At the PBEsol level, monoclinic Rb2ThAu2S4 (C2/m) (remark: doubtful: this method may have relaxed the cell to another structure than the given one) shows a static εr of 15.5.
At the PBEsol level, trigonal Ba2CaS3 (P-3m1) shows a static εr of 14.0.
At the PBEsol level, hexagonal LaLuO3 (P-6m2) shows a static εr of 14.2. Measurements on LaLuO3 (perovskite, Pnma) find a static permittivity of 22 (single crystal).
According to PBEsol, rhombohedral LiYSSe (R3m) has a static εr of 18.0.
At the r2SCAN+D4 level, CsAgI2 (P4/nmm) shows a static εr of 8.5.
At the r2SCAN level, tetragonal Ca6HfSe7S (I4mm) shows a static εr of 11.7.
According to PBEsol, brownmillerite Sr2In2O5 (+1% uniaxial strain parallel to [001]) (remark: doubtful) has a static εr of 13.9.
At the PBEsol level, orthorhombic Ca2MgO3 (Immm) (external pressure of 1.5 GPa) shows a static εr of 30.3.
At the LDA level, rhombohedral LiYTeSe (R3m) shows a static εr of 19.3.
According to AM05, tetragonal CsCl2 (I4/mmm) (-1.5% uniaxial strain parallel to [100]) has a static εr of 10.3.
According to PBEsol, trigonal CsLiHfF6 (P312) has a static εr of 6.3.
According to r2SCAN+D3(BJ)-ATM, RbLiZnSe2 (I-4m2) has a static εr of 9.0.
At the PBEsol level, orthorhombic Li3Zr3Pd2PtGa3 (Imm2) (remark: doubtful) shows a static εr of 26.4.
At the PBEsol level, BaCa3S4 (P4/mmm) shows a static εr of 17.6.
According to PBEsol, monoclinic MgZn5TeSSe4 (Cm) (remark: doubtful) has a static εr of 9.9.
At the PBEsol level, CsRbAuP (Ama2) (remark: doubtful) shows a static εr of 14.8.
According to PBEsol, trigonal NaRhS2 (P-3m1) (+1% uniaxial strain parallel to [11-20]) (remark: doubtful) has a static εr of 13.9.
According to PBEsol, cubic IrAsSe (P213) has a static εr of 21.7.
According to PBEsol, hexagonal NaO (P63/mmc) (external pressure of 1.5 GPa) has a static εr of 6.6.
At the PBEsol level, orthorhombic Mg3Hf2TiIr3Al3 (Imm2) ((001) in-plane biaxial strain of +1.5%) (remark: doubtful) shows a static εr of 38.2.
According to r2SCAN, cubic HfRhAs (F-43m) (fixed TiRhAs cell) has a static εr of 18.6.
According to r2SCAN+D4, MgCd2ZnSe4 (R3m) has a static εr of 9.0.
According to r2SCAN, tetragonal Li2BaSiS4 (I-42m) has a static εr of 8.5.
At the r2SCAN+D3(BJ) level, Sr2HgMoO6 (I4/m) shows a static εr of 121.9.